crystal	case	functional	remark	¹⁷O NMR quadrupolar coupling parameter C_Q [MHz]
amorphous InGaZnO4 (cooled at 270 K/ps)	O atom (bonded to 3 In and 1 Zn at 2.07 to 2.24 Å), defect-free, quenched sample 1	r2SCAN with semicore states	such values missed their lab check; a learned potential made the glass	3.64